DFT results

| Formula | Symmetry | Case | Theory | Remark | Result |
|---|---|---|---|---|---|
| CaZr4Zn5 | P4/mmm | - | MS-B86bl | doubtful: it includes the strain energy of another functional's geometry | heat of formation -0.3 eV/atom |
| La<sub>3</sub>Ni<sub>4</sub>Ga<sub>2</sub> | C2/m | Al<sub>Ga</sub> defect, 1 in 6 | DFT-r2SCAN | - | electronic density of states near the Fermi level (within about 0.4 eV) 0.751 states/eV per atom |